Simulation summary

RuTaO5 in Cc, no. 9 by r2SCAN => calculated direct band gap 0.83 eV